We ran rev-vdW-DF2 on a 2D slab of Bi3SbTe6 [Pm, no. 6] (1-layer slab) and found that its cleavage energy is 0.34 J/m^2.